Relaxed structures from a DFT study of Cl on C's site next to Ga on Si's site in SiC (P63mc); 4H polytype, on the C site with 4 Si at 1.88 to 1.90 Å and the Si site with 4 C at 1.88 to 1.89 Å

They can include metastable forms, forms that only their symmetry keeps from distorting, and reference structures, such as a clean host or a free molecule. Many lattices were held, and may come from another functional. Learned potentials proposed many of the starting structures, and made any amorphous part.

A supercell with the defect (79 C, 1 Cl, 1 Ga and 79 Si atoms, charge -2), relaxed in r2SCAN:
160
Lattice="-6.1558 10.6622 0 7.6948 -2.6655 -10.0772 -12.3116 -5.3311 0" pbc="T T T"
Si -3.134 -5.366 -10.073
Si -6.163 -0.002 -10.069
Si 0.005 -0.004 -10.071
Si -4.62 2.666 -10.062
Si -1.534 2.665 -10.07
Si 1.55 2.664 -10.076
Si -3.078 5.333 -10.069
Si 0.015 5.346 -10.07
Si -4.612 -6.22 -8.279
C -6.217 -5.296 -8.192
C -3.008 -5.292 -8.172
C -7.7 -2.66 -8.188
C -4.625 -2.669 -8.195
C -1.528 -2.654 -8.199
C 1.543 -2.665 -8.188
C 4.619 -2.658 -8.196
C -9.232 -0.003 -8.195
C -6.162 0.002 -8.183
C -3.084 -0.004 -8.186
C 0.003 0.004 -8.185
C 3.07 0 -8.194
C -10.77 2.592 -8.194
C -7.694 2.664 -8.204
C -4.618 2.667 -8.179
C -1.539 2.665 -8.184
C 1.543 2.66 -8.197
C -6.136 5.334 -8.195
C -3.068 5.336 -8.183
C 0 5.33 -8.188
Si -6.167 -3.551 -7.564
Si -0.002 -3.554 -7.563
Si -3.068 -3.535 -7.561
Si -4.628 -0.893 -7.557
Si -1.538 -0.885 -7.565
Si 1.536 -0.888 -7.564
Si 4.611 -0.879 -7.566
Si -9.233 1.774 -7.558
Si -6.162 1.776 -7.552
Si -3.079 1.774 -7.557
Si 0.003 1.78 -7.559
Si 3.079 1.777 -7.562
Si -7.673 4.442 -7.559
Si -4.606 4.448 -7.556
Si 1.542 4.438 -7.564
Si -3.072 7.113 -7.557
Si 0.004 7.106 -7.555
Si -7.705 -0.887 -7.55
Si -1.53 4.442 -7.546
C -7.734 -6.217 -5.658
C -9.238 -3.559 -5.665
C -6.169 -3.521 -5.656
C -3.079 -3.417 -5.7
C -10.771 -0.93 -5.691
C -7.715 -0.883 -5.655
C -4.638 -0.876 -5.666
C -1.532 -0.86 -5.67
C 1.524 -0.891 -5.669
C -12.375 1.766 -5.685
C -9.172 1.774 -5.689
C -6.147 1.767 -5.658
C -3.077 1.775 -5.666
C 0 1.779 -5.667
Cl -10.866 4.4 -5.682
C -7.58 4.385 -5.698
C -4.582 4.444 -5.662
C -1.524 4.435 -5.66
C -6.159 7.11 -5.665
C -3.081 7.112 -5.662
Si -3.09 0.002 -5.052
Si -7.72 -2.633 -5.033
Si -4.614 -2.638 -5.033
Si -1.533 -2.622 -5.048
Si -12.262 0.001 -5.006
Si -9.293 0.013 -4.998
Si -6.172 0.001 -5.039
Si -0.005 0.013 -5.043
Si 3.043 0.002 -5.039
Si -7.677 2.661 -5.037
Si -4.612 2.662 -5.042
Si -1.538 2.668 -5.043
Si 1.536 2.663 -5.045
Si -6.115 5.321 -5.045
Si -3.049 5.329 -5.039
Si -4.619 7.993 -5.04
Si -1.544 7.991 -5.029
Si -6.393 -5.19 -4.938
Ga -8.979 5.482 -4.929
Si -10.772 1.996 -4.781
C -9.238 -5.337 -3.161
C -10.773 -2.666 -3.157
C -6.154 -0.001 -3.151
C -3.089 -0.009 -3.171
C -0.001 -0.001 -3.162
C -4.617 2.666 -3.155
C -1.545 2.653 -3.161
C -3.081 5.333 -3.154
C -7.694 8 -3.152
C -4.617 7.995 -3.155
C -7.699 -2.672 -3.146
C -4.62 -2.666 -3.143
C -12.354 -0.027 -3.131
C -9.199 -0.031 -3.113
C -13.85 2.663 -3.143
C -10.776 2.695 -3.065
C -7.7 2.663 -3.141
C -12.33 5.343 -3.117
C -6.156 5.332 -3.148
C -9.227 5.34 -3.007
Si -10.776 0.856 -2.578
Si -10.77 -4.446 -2.53
Si -7.721 -4.431 -2.495
Si -12.324 -1.777 -2.523
Si -9.228 -1.783 -2.497
Si -6.162 -1.774 -2.516
Si -3.078 -1.777 -2.519
Si -13.853 0.874 -2.509
Si -7.691 0.877 -2.507
Si -4.618 0.887 -2.528
Si -1.552 0.878 -2.54
Si -15.392 3.552 -2.519
Si -12.314 3.551 -2.498
Si -9.233 3.559 -2.485
Si -6.157 3.551 -2.519
Si -3.075 3.554 -2.518
Si -10.768 6.227 -2.489
Si -7.682 6.23 -2.476
Si -4.615 6.217 -2.52
Si -6.154 8.887 -2.515
C -10.737 -4.463 -0.667
C -12.308 -1.743 -0.662
C -1.574 0.865 -0.674
C -9.24 -1.79 -0.621
C -6.154 -1.776 -0.623
C -13.853 0.894 -0.618
C -10.77 0.878 -0.63
C -7.691 0.889 -0.616
C -4.62 0.888 -0.631
C -9.228 3.546 -0.595
C -15.387 3.551 -0.629
C -12.317 3.555 -0.608
C -6.152 3.553 -0.625
C -3.066 3.55 -0.635
C -13.848 6.222 -0.614
C -10.781 6.222 -0.6
C -7.679 6.229 -0.594
C -4.612 6.22 -0.627
C -9.234 8.879 -0.623
C -6.151 8.894 -0.637
Si -12.311 -5.265 -0.007
Si -13.788 -2.703 -0.011
Si -7.704 -2.659 0.001
Si -12.306 0.001 -0.017
Si -9.242 -0.01 -0.011
Si -6.157 0.002 -0.001
Si -3.081 0 -0.015
Si -10.772 2.647 -0.002
Si -4.603 2.669 -0.01
Si -15.389 5.327 -0.01
Si -3.073 5.321 -0.004
Si -4.623 8.003 -0.005
